Computed values

Compound & Symmetry & System & lab value & Method & Remark & Result \\
\hline
defect chalcopyrite cadmium gallium selenide & I-4 & - & electronic permittivity 6.7 (in the basal plane) & r²SCAN & - & ion-clamped dielectric constant (r²SCAN) 6.73 \\
KRu2P2(001) & I4/mmm & different surface termination & - & r2SCAN+rVV10 & - & surface energy γ 0.73 J/m^2 \\
tetragonal sodium thioantimonate & P-421c & ion: Na, by: vacancy, directions: 3 & - & r2SCAN (on a learned potential's structures, which DFT didn't relax again where its forces were small, with any size correction from that potential's own relaxations) & - & Em (Na vacancy, 3D) 0.15 eV \\
CsPt2B2 & I4/mmm & - & - & r2SCAN+rVV10 & - & atomic volume 20.0 Å³/atom \\
UAl4 & I4/mmm & no spin & UAl4 (orthorhombic, Imma): density 6.06 g/cm³ & r²SCAN & - & mass density 6.17 g cm⁻³; cohesive energy Ec 3.90 eV atom⁻¹; DOS at EF 2.117 per eV per atom \\
SrSnS2 & P21/c & interstitial H & - & r2SCAN+rVV10, against HSE06's band edges & - & donor depth below Ec 0.96 eV; interstitial hydrogen acceptor energy EA − EV 1.02 eV; energy separation between the deepest defect level and the nearest band edge 0.96 eV \\
Ti2VSi5Sb(001) & Pmmn & - & - & r²SCAN & on (001), nearest to V & DFT-r2SCAN reaction barrier for H2 dissociation starting from the free molecule and clean surface 1.03 eV; transition-state (TS) energy for H2 splitting at the r2SCAN level 1.03 eV; r2SCAN final-state (FS) energy of H2 split into neighbouring adsorbates 0.63 eV \\
sodalite-type Mg4P6N12S(211) & - & - & - & r²SCAN & may be polar & surface energy γ 2.19 J/m^2 \\
half-Heusler TiIrAs(111) & F-43m & - & - & HSE06, with the vacuum from r2SCAN+rVV10 & - & ionization energy (HSE06) 4.89 eV; HSE06 electron affinity 3.27 eV \\
NbRuBi & F-43m & - & - & HSE06 & - & computed direct band gap 2.19 eV \\
BAs:Be ([Be] = 10^19.25 cm⁻³, growth temperature 850 °C, anion share 1) & - & - & - & HSE06 (33% exact exchange in cubic BN) defect energies in mass action & an upper limit & log10 of the compensating charge density in e/cm³ 12 \\
ErNiSb2 & P4/nmm & - & - & r²SCAN & - & atomic volume 21.7 Å³/atom \\